DFT results

Ni$_{47}$Ge$_{17}$ (No. 139) (treated as non-magnetic) was studied in r²SCAN, where its density equals 9.33 g/cm³, its cohesive energy equals 4.68 eV/atom and its states at Fermi level equals 0.296 per eV per atom.
Within r²SCAN, Mg$_2$ScSbO$_6$ (No. 146) is found to have a density of 4.71 g/cm³, an energy above competing phases of -4 meV/atom and a cohesive energy of 5.45 eV/atom.
ZrMnIr (No. 63) was studied in r²SCAN, where its density equals 11.47 g/cm³, its energy above competing phases equals 17 meV/atom, its cohesive energy equals 6.04 eV/atom and its states at Fermi level equals 0.95 per eV per atom.
Experiment gives MgPdF6 (R-3) a density of 4.21 g/cm³ (LiSbF6 type, X-ray). Within r²SCAN, MgPdF$_6$ (No. 148) is found to have a density of 4.24 g/cm³, an energy above competing phases of -69 meV/atom and a cohesive energy of 3.74 eV/atom.
When Ti2GaN (P63/mmc) is measured, the density is 5.75 g/cm³ (hexagonal, calculated from lattice parameters). Ti$_2$GaN (No. 194) was studied in r2SCAN+rVV10, where its density equals 5.82 g/cm³, its energy above competing phases equals -39 meV/atom, its cohesive energy equals 5.79 eV/atom and its states at Fermi level equals 0.40 per eV per atom.
Within r²SCAN, BaTm$_2$O$_4$ (No. 63) is found to have a density of 8.47 g/cm³ and an energy above competing phases of 48 meV/atom.
Within r2SCAN+rVV10, Sr$_2$OSe (No. 129) is found to have a density of 4.59 g/cm³, an energy above competing phases of 71 meV/atom and a cohesive energy of 5.00 eV/atom.
Within r²SCAN, Hf$_7$VO$_{16}$ (No. 225) is found to have a density of 10.20 g/cm³, an energy above competing phases of 142 meV/atom and a cohesive energy of 7.46 eV/atom.
Pt3Zn2 (P-3m1) was studied in r²SCAN, where its density equals 15.34 g/cm³, its energy above competing phases equals 148 meV/atom, its cohesive energy equals 4.37 eV/atom and its states at Fermi level equals 0.38 per eV per atom.
Within HSE, Y$_6$Pd$_2$C (No. 14) is found to have a density of 5.60 g/cm³ and an energy above competing phases of 2 meV/atom.
Within r²SCAN, Ir$_5$Be$_6$Ga (No. 71) is found to have a density of 13.81 g/cm³, an energy above competing phases of -27 meV/atom, a cohesive energy of 5.72 eV/atom and a states at Fermi level of 0.16 per eV per atom.
Within r2SCAN+rVV10, Sc$_4$GeS$_3$ (No. 139) is found to have a density of 3.94 g/cm³, an energy above competing phases of -6 meV/atom, a cohesive energy of 5.65 eV/atom and a states at Fermi level of 0.36 per eV per atom.
Within r²SCAN, HfAsS (No. 71) is found to have a density of 8.38 g/cm³, an energy above competing phases of -21 meV/atom, a cohesive energy of 5.43 eV/atom and a states at Fermi level of 0.17 per eV per atom.
Bi$_4$Sb$_3$Te (No. 6) was studied in r2SCAN+rVV10, where its density equals 8.42 g/cm³, its energy above competing phases equals 56 meV/atom, its cohesive energy equals 2.62 eV/atom and its states at Fermi level equals 0.52 per eV per atom.
BaPt2In3 (Cmcm) was studied in r²SCAN, where its density equals 10.09 g/cm³, its cohesive energy equals 4.13 eV/atom and its states at Fermi level equals 0.403 per eV per atom.
In the lab, Ti3GeC2 (P63/mmc) shows a density of 5.55 g/cm³. Ti$_3$GeC$_2$ (No. 194) was studied in GGA-PBEsol, where its density equals 5.54 g/cm³, its energy above competing phases equals -9 meV/atom and its states at Fermi level equals 0.33 per eV per atom.
Na3OBr (Pm-3m) was studied in r²SCAN, where its density equals 2.93 g/cm³, its energy above competing phases equals -6 meV/atom and its cohesive energy equals 3.04 eV/atom.
Within r²SCAN, MgTiN$_2$ (No. 166) (treated as non-magnetic) is found to have a density of 4.26 g/cm³ and a cohesive energy of 5.56 eV/atom.
Within r2SCAN+rVV10, Cs$_2$PtSb$_2$ (No. 63) is found to have a density of 6.10 g/cm³, an energy above competing phases of -21 meV/atom and a cohesive energy of 3.26 eV/atom.
Within r²SCAN, ZnGa$_2$Ge$_3$Te$_2$ (No. 5) is found to have a density of 5.34 g/cm³, an energy above competing phases of 125 meV/atom and a cohesive energy of 3.05 eV/atom.
Within r²SCAN, LuScSiO$_5$ (No. 15) is found to have a density of 5.61 g/cm³, an energy above competing phases of 3 meV/atom and a cohesive energy of 7.00 eV/atom.
ZrVSn (I4/mmm) was studied in r²SCAN, where its density equals 7.14 g/cm³, its energy above competing phases equals 53 meV/atom, its cohesive energy equals 4.94 eV/atom and its states at Fermi level equals 0.36 per eV per atom.
In experiments on V2AlC (P63/mmc), the density is 4.81 g/cm³ (polycrystal). 211 MAX phase V$_2$AlC was studied in GGA-PBEsol, where its density equals 5.01 g/cm³, its energy above competing phases equals -58 meV/atom and its states at Fermi level equals 0.58 per eV per atom.
Within r²SCAN, Zr5N4 (P-3m1) is found to have a density of 7.02 g/cm³, an energy above competing phases of 19 meV/atom, a cohesive energy of 7.03 eV/atom and a states at Fermi level of 0.46 per eV per atom.
Measurements on CaLu2O4 (Pnma) find a density of 8.09 g/cm³ (CaFe2O4 type, single crystal, X-ray diffraction). Within r²SCAN, CaLu$_2$O$_4$ (No. 62) is found to have a density of 8.15 g/cm³, an energy above competing phases of 35 meV/atom and a cohesive energy of 6.76 eV/atom.
Within r²SCAN, Ti$_3$VO (No. 221) is found to have a density of 5.09 g/cm³, an energy above competing phases of 92 meV/atom, a cohesive energy of 5.45 eV/atom and a states at Fermi level of 0.51 per eV per atom.
Within r2SCAN+rVV10, FeV$_2$Se$_5$ (No. 2) is found to have a density of 5.81 g/cm³, an energy above competing phases of 46 meV/atom, a cohesive energy of 4.26 eV/atom and a states at Fermi level of 0.33 per eV per atom.
Within HSEsol, Sc15Mo8ReO48 (Fmm2) is found to have a density of 4.88 g/cm³ and an energy above competing phases of 60 meV/atom.
Within r²SCAN, Zr$_2$TaC$_2$ (No. 156) is found to have a density of 8.80 g/cm³, an energy above competing phases of 114 meV/atom, a cohesive energy of 7.66 eV/atom and a states at Fermi level of 0.44 per eV per atom.
PbSb$_2$Te$_4$ (No. 166) was studied in r2SCAN+rVV10, where its density equals 6.83 g/cm³, its energy above competing phases equals 9 meV/atom and its cohesive energy equals 2.87 eV/atom.
Hg$_{15}$Cd$_{16}$MnO$_{16}$Se$_{16}$ (No. 1) was studied in r²SCAN, where its density equals 7.75 g/cm³, its energy above competing phases equals 150 meV/atom, its cohesive energy equals 2.43 eV/atom and its states at Fermi level equals 0.02 per eV per atom.
Within r²SCAN, ScMg$_2$Rh$_3$ (No. 164) is found to have a density of 7.28 g/cm³, an energy above competing phases of -7 meV/atom, a cohesive energy of 4.69 eV/atom and a states at Fermi level of 0.40 per eV per atom.